{"formula": "Ra2SrCaBr8", "sg": "C2/m", "xc": "r²SCAN+D4", "CBM effective mass [m₀]": 0.32}
{"formula": "Ba3HfTi2O9", "sg": "P-3m1", "xc": "LDA+U", "CBM effective mass [m₀]": 0.67}
{"formula": "Be4SO3", "sg": "No. 8", "xc": "TASK", "CBM effective mass [m₀]": 0.53}
{"formula": "MgCd5S4Se2", "sg": "No. 8", "xc": "r²SCAN", "CBM effective mass [m₀]": 0.16}